Simulation summary

Crystal & Symmetry & System & Functional & Remark & Result \\
\hline
lone Sn ad-atom on Au(100) & - & - & RPBE & the same calculation in r2SCAN+rVV10 missed its lab check on barriers & hopping diffusion barrier in the easiest direction 0.636 eV \\
gaseous Mo(CO)(PMe3) & - & name: carbonyl(trimethylphosphine)molybdenum & binary-encounter-Bethe (BEB) theory on G0W0 levels//ωB97X-D3(BJ) & not checked against measurements & electron-impact ionization rate coefficient (Maxwellian electrons, kT = 2 eV) 3.6e-15 m³/s; electron-impact ionization rate coefficient (Maxwellian electrons, kT = 3 eV) 1.6e-14 m³/s; electron-impact ionization rate coefficient (Maxwellian electrons, kT = 5 eV) 6.3e-14 m³/s; electron-impact ionization rate coefficient (Maxwellian electrons, kT = 10 eV) 2.4e-13 m³/s \\
(2×2)-O/Ru(0001) (0.25 ML, hcp hollow) & - & Cl atom (bonded to Nb; one of 2 alike) of intact adsorbed NbCl5, at a coverage of 0.99/nm² & RPBE ΔSCF on r2SCAN+rVV10 geometries & its lab check passed, but had no case like this & core-level Cl 2p3/2 binding energy (from the Fermi level, calibrated to one measured line) 197.62 eV \\
hexagonal La2O3 & P-3m1 & Sc migration by the vacancy mechanism, path: the lowest for long-range travel within one plane, on La's site, paired with a vacancy of La, charge -3 & HSE06 hybrid DFT & a rival form or path lies close; not checked against measurements & lowest principal value of the saddle's elastic dipole less the ground state's orientation average (positive if it expands the crystal) -2.8 eV; middle principal value of the saddle's elastic dipole less the ground state's orientation average (positive if it expands the crystal) 2.4 eV; highest principal value of the saddle's elastic dipole less the ground state's orientation average (positive if it expands the crystal) 20.3 eV \\
ordered Hf$_{0.5}$Zr$_{0.5}$O$_2$ & Pc & fluorine replacing oxygen adjacent to fluorine replacing oxygen, polar orthorhombic phase, Hf and Zr in alternate (001) planes, charge -1, spin 1/2, on the O site with 1 Hf and 2 Zr at a mean 2.11 Å and the O site with 1 Hf and 2 Zr at a mean 2.11 Å, about C1 symmetry, nucleus: Zr with 5 O at 2.17 to 2.80 Å and 2 F at 2.20 to 2.32 Å, with the most spin & DD-PBE0 on HSE06 geometries & hardly checked against measurements for such a metal; this charge is never the stable one; much of the isotropic part may be the PAW potential's error; the isotropic part is numerically unsure by about 3 MHz; the orbital term is left out, and may be large; the isotropic part lacks core polarization & isotropic ⁹¹Zr hyperfine coupling a 14.7 MHz \\
HfO2/SiO2 on Si0.75Ge0.25(001) strained to Si & - & O atom (bonded to 2 Si at 1.65 to 1.66 Å with an angle of 160°; 2.7 Å from the defect's centre; 2.4 Å into the amorphous SiO2 from the Si0.75Ge0.25/SiO2 interface at the channel's upper face) at a Si dangling bond (backed by one Ge, one O and one Si) with added OH (charge 0; 0.2 Å into the amorphous SiO2 from the Si0.75Ge0.25/SiO2 interface at the channel's upper face) in a stack & r2SCAN ΔSCF on HSE06 geometries & atoms' shifts narrowly missed their lab check; one small model of the interface; the alloy is an ordered stand-in & core-level O 1s binding-energy shift (relative to the same atom without the defect) 0.21 eV \\
Rh(Me-amd)(CO)$_2$(ads) → Rh(CH$_3$NC(CH$_3$)NCH$_2$)(CO)$_2$(ads) + H(ads) on the Rh(111) surface precovered with 10.2 O atoms per nm² & - & 1.57 nm² cell, Me-amd: N,N'-dimethylacetamidinate & harmonic transition-state theory on r2SCAN+rVV10//rev-vdW-DF2 & the same calculation in rev-vdW-DF2 missed its lab check on clean surfaces' barriers; the slab's lower magnetic state isn't used; may be too fast, as any rise to the separated fragments isn't counted & log10 of the forward rate constant in s⁻¹ (200 °C) 3.7; log10 of the forward rate constant in s⁻¹ (300 °C) 5.6; log10 of the forward rate constant in s⁻¹ (400 °C) 7.0 \\
pre-reaction complex for the gas-phase abstraction reaction Zn(C$_2$H$_5$)$_2$ + O → Zn(CH$_3$CH)(C$_2$H$_5$) + OH & - & spin multiplicity 3 & PW6B95-D3(BJ)//ωB97X-D3(BJ) & not checked against measurements & enthalpy at 298 K relative to the separated reactants -121.1 kJ/mol \\
monoclinic HfO$_2$(001) after amination, bearing bridging NH$_2$ at 3.8 nm⁻² and bridging OH at 3.8 nm⁻² & - & band of the bend of OH bonded to two Hf (the higher in wavenumber of 2 such; 3 modes per cell) at the reacting site before the step N-H* + MoO2Cl2 → N-MoO2Cl* + HCl, 1.1 nm² supercell & r2SCAN+rVV10 & not checked against measurements & infrared intensity (per cell, field normal to the surface) 1.1 km/mol \\
bare anatase TiO2(101) & - & adsorbed product of the step Ti(OiPr)4 → Ti(OiPr)3* + OiPr*, coverage 0.86 per nm² & r2SCAN on r2SCAN+rVV10 geometries & the product may have lower forms & shift of the vacuum level by the adsorbate (relative to the adsorbate-free surface) -1.59 eV \\
monoclinic ZrO2 & P21/c & Cl on O's site next to Nb on Zr's site, charge 0, spin 1, on the O site with 3 Zr at a mean 2.09 Å, about C1 symmetry, nucleus: O with 1 Nb at 2.11 Å and 3 Zr at 2.14 to 2.26 Å, 2.11 Å from the atom with the most spin & r2SCAN on HSE06 geometries & - & quadrupole coupling eQVzz/h of ¹⁷O -0.96 MHz; net spin on the atom (in its Voronoi cell) 0.080 electrons \\
α-cristobalite SiO$_2$(101) surface with 4.9 single silanol groups per nm² & - & band of the bend of OH bonded to Hf and Si (one mode per cell) at the reacting site after the step Hf-O-H* + Ti(OMe)4 → Hf-O-Ti(OMe)3* + MeOH (earlier: HfCl4 binds at O-H and loses Cl as HCl, then H2O replaces the grafted group's Cl with OH, releasing HCl (three times)), 1.6 nm² supercell & rev-vdW-DF2 & such values missed their lab check in r2SCAN+rVV10; the product may have lower forms & harmonic wavenumber 999 cm-1 \\